Calculated properties

r2SCAN gives La2Pd4Cu3 (Cmce) a magnetic moment per atom of 0.0 μ_B/atom. HSE06 predicts that Sn5Te6 (R-3m) has a magnetic moment per atom of 0.0 μ_B/atom. r2SCAN predicts that Y5HfN4 (C2/m) has a magnetic moment per atom of 0.0 μ_B/atom. r2SCAN gives AuSn5As4 (I4/mmm) a magnetic moment per atom of 0.0 μ_B/atom. r2SCAN predicts that SmAuAs2 (Pnma) (remark: 4f moments left out) has a magnetic moment per atom of 0.0 μ_B/atom. r2SCAN gives Fe₆Si₂B (P6̄2m) a magnetic moment per atom of 1.5 μ_B/atom. r2SCAN gives Li4NiAl4Si4 (P-43m) a magnetic moment per atom of 0.0 μ_B/atom. r2SCAN+rVV10 predicts that SrBi2Ta2O9 (I4/mmm) has a magnetic moment per atom of 0.0 μ_B/atom. HSE06+D3 predicts that Tm₃Al₅O₁₂ (Ia3̄d) (remark: 4f moments left out) has a magnetic moment per atom of 0.0 μ_B/atom. r2SCAN+U predicts that Ca₂GeV₂O₈ (C2/m) (remark: the magnetic order is undecided) has a magnetic moment per atom of 0.2 μ_B/atom. r2SCAN gives Lu₂Mo₄O₁₅ (P2₁/c) a magnetic moment per atom of 0.0 μ_B/atom. r2SCAN predicts that Y2MgGe2 (P4/mbm) has a magnetic moment per atom of 0.0 μ_B/atom. r2SCANh predicts that CuGaTeS (Cc) has a magnetic moment per atom of 0.0 μ_B/atom. HSE06 predicts that Li₂BaGeS₄ (I4̄2m) has a magnetic moment per atom of 0.0 μ_B/atom. r2SCAN predicts that NpRu6Al5 (Cmmm) has a magnetic moment per atom of 0.1 μ_B/atom. r2SCAN gives SrSn2O3 (Pnma) a magnetic moment per atom of 0.0 μ_B/atom. r2SCAN predicts that ordered Mg₀.₂₅Zn₀.₇₅Te (P4̄3m) has a magnetic moment per atom of 0.0 μ_B/atom. r2SCAN gives Ca₉Ge₃O₂ (P3̄m1) a magnetic moment per atom of 0.0 μ_B/atom. r2SCAN gives D019 Mg₀.₂₅Cd₀.₇₅ (P6₃/mmc) a magnetic moment per atom of 0.0 μ_B/atom. revTPSS gives B2 RuAl (Pm-3m) a magnetic moment per atom of 0.0 μ_B/atom. r2SCAN gives YbSi2 (P6/mmm) a magnetic moment per atom of 0.0 μ_B/atom. r2SCAN predicts that CsInTe₂ (I4/mcm) has a magnetic moment per atom of 0.0 μ_B/atom. r2SCAN+rVV10 gives Hf₆PtC₄ (Cmcm) a magnetic moment per atom of 0.0 μ_B/atom. r2SCAN+U gives Sr₅Mn₅O₁₃ (P4/m) a magnetic moment per atom of 0.0 μ_B/atom. r2SCAN gives Zr₄InSn₇ (I4̄m2) a magnetic moment per atom of 0.0 μ_B/atom. r2SCAN+rVV10 gives BeCdSn₂Sb₄ (I4̄2m) a magnetic moment per atom of 0.0 μ_B/atom. r2SCAN predicts that CoRhAs (Pnma) has a magnetic moment per atom of 0.3 μ_B/atom. r2SCAN+U gives Mg₅VO₆ (C2/m) a magnetic moment per atom of 0.0 μ_B/atom. HSE06 gives Ag₂SiS₃ (Cmc2₁) a magnetic moment per atom of 0.0 μ_B/atom. revTPSS gives tetragonal Fe₂B a magnetic moment per atom of 1.3 μ_B/atom. As measured, it has a saturation moment per atom of 1.28 μB (Al2Cu type, bulk magnetic measurements). r2SCAN gives PdPtB (Fdd2) a magnetic moment per atom of 0.0 μ_B/atom. r2SCAN predicts that HfCoSi (Pnma) has a magnetic moment per atom of 0.3 μ_B/atom.